First-principles data

With DFT (r2SCAN), we obtain for SrAu4P2 (R-3m, rhombohedral) a lowest zone-center optical phonon frequency (negative if imaginary) of -91.89 cm-1.

With SevenNet-l3i5 (machine-learned potential), we obtain for SrCo2P2 (P3221, trigonal) a lowest zone-center optical phonon frequency (negative if imaginary) of 94.55 cm-1.

With DFT (r2SCAN), we obtain for antiperovskite Ti3InN (+1.5% axial strain in the [001] direction) a lowest zone-center optical phonon frequency (negative if imaginary) of 165.3 cm-1.

With DFT (PBEsol), we obtain for GeSiO3 (R-3, rhombohedral) a lowest zone-center optical phonon frequency (negative if imaginary) of 150.6 cm-1.

With DFT (PBEsol), we obtain for MgCdTe2 (R3m) a lowest zone-center optical phonon frequency (negative if imaginary) of 33.44 cm-1.

Calculations on PtS (P42/mmc) with DFT (r2SCAN) yield a lowest zone-center optical phonon frequency (negative if imaginary) of 108.8 cm-1.

Calculations on Y2In2GaN5 (R-3m, rhombohedral) with MACE-MPA-0 (machine-learned potential) yield a lowest zone-center optical phonon frequency (negative if imaginary) of 55.08 cm-1.

With PET-OMat-S (machine-learned potential), we obtain for NaPt2Se3 (R-3m, rhombohedral) a lowest zone-center optical phonon frequency (negative if imaginary) of 61.97 cm-1, an orientation-averaged phonon thermal conductivity at 300 K of 2.287 W/m-K, a lattice thermal conductivity κ⊥ (normal to c) at 300 K of 3.257 W/m-K, a lattice contribution to the c-axis thermal conductivity at 300 K of 0.346 W/m-K and a directionally averaged lattice thermal conductivity at 300 K without isotope scattering of 2.328 W/m-K.